Computed values

YLuAu<sub>6</sub> (space group No. 25)
functional: LDA (VWN)
remark: doubtful: it includes the strain energy of another functional's geometry
mixing enthalpy with respect to Pmmn YAu<sub>3</sub> and Pmmn LuAu<sub>3</sub>: 1.546 meV atom⁻¹